First-principles data

1. CsNaSr6Nb16O32 [#6]: r²SCAN bulk modulus 145 GPa
2. MgMoO4 (magnesium molybdate) [#2], (001) surface plane: r²SCAN surface energy 0.50 J/m2
3. Ba2Ta15O32 [R-3]: r2SCANh largest atomic moment 0.04 μB, magnetisation 0.02 T
4. Mg3ZrS4 [#194]: DD-RSH-CAM with spin-orbit coupling theoretical excess of the least direct gap over the band gap by DD-RSH-CAM 0.76 eV
5. Re35Cu [#187], no spin: r²SCAN volume 14.6 Å³/atom
6. HfV3C [#62]: r²SCAN bulk modulus 202 GPa
7. Mg3WO6 [#206]: HSE06 volume 10.7 Å³/atom
8. Li2Sr3CaY2Mg10N12 [#156]: r²SCAN shear modulus 80 GPa, Young's modulus 194 GPa
9. Zr2Se [#58], (100) surface plane: r²SCAN surface energy 1.17 J/m2
10. Sr4IrO6 [#167], (12-32) surface plane: r²SCAN surface energy 1.13 J/m2
11. InSiO2(AsO4) [#5], (110) surface plane: r²SCAN (remark: may be polar) surface energy 0.88 J/m2
12. Cu2VO4 [I41/amd], (103) surface: r²SCAN surface energy 0.58 J/m2